First-principles data

At the r2SCAN+SOC level, Sc4Ru7Ge6 (scandium ruthenium germanide) (No. 229) (geometry optimized at the r²SCAN level) shows a ballistic conductance per area (across the (001) plane) of 0.258 ×10¹⁵ S/m², a ballistic conductance per area (across the (110) plane) of 0.263 ×10¹⁵ S/m² and a ballistic conductance per area (across the (111) plane) of 0.265 ×10¹⁵ S/m². According to DFT-r2SCAN, PdCu4 intermetallic (No. 84) (geometry optimized at the r²SCAN level) has a ballistic conductance per area (across the (001) plane) of 0.832 ×10¹⁵ S/m², a ballistic conductance per area (across the (100) plane) of 0.736 ×10¹⁵ S/m², a ballistic conductance per area (across the (110) plane) of 0.741 ×10¹⁵ S/m², a ballistic conductance per area (across the (101) plane) of 0.762 ×10¹⁵ S/m² and a ballistic conductance per area (across the (111) plane) of 0.741 ×10¹⁵ S/m².